* copper (Cu) in Fm-3m, #225, Zr-F complex formed by replacing two Cu atoms with one Zr and one F, 2.05 Å pair in a 108-site cell, parent sites 2.53 Å apart, 4 host atoms common to both first shells: r²SCAN shortest F-Cu interatomic distance 2.52 Å, distance of the fluorine atom from its nominal lattice position 0.22 Å